Computed values

Cd2Si2P3Sb (C2); PET-OMat-S (machine-learned potential); cell volume per atom 23.8 Å³/atom
rhombohedral ordered InAs0.8Sb0.2 (R3m, No. 160); GFN1-xTB (tight binding); cell volume per atom 29.4 Å³/atom
Si2CGe (Pmm2), -1.5% uniaxial strain along [010]; DFT-PBEsol; cell volume per atom 15.3 Å³/atom
Ni2Au (Fd-3m); EAM (force field); cell volume per atom 13.0 Å³/atom
MgAs2 (I4122), at 1 GPa; PET-MAD-S 1.6 (machine-learned potential); cell volume per atom 23.8 Å³/atom
Ag2HgGeS4 (I-42m); PET-OMat-S (machine-learned potential); cell volume per atom 23.8 Å³/atom
rhombohedral ordered In0.6Al0.4Sb0.4As0.6 (R3m, No. 160), +2% [1-100] uniaxial strain; DFT-HSE06; cell volume per atom 29.0 Å³/atom
BiAlO3 (P4mm); CAM-B3LYP; cell volume per atom 11.9 Å³/atom